Calculated properties

[r2SCAN+rVV10] BaHgSe2 (space group Pca21): bulk modulus = 24 GPa
[r2SCAN] SmBe₂Si₂ (space group I4/mmm, no. 139): volume = 15.2 Å³/atom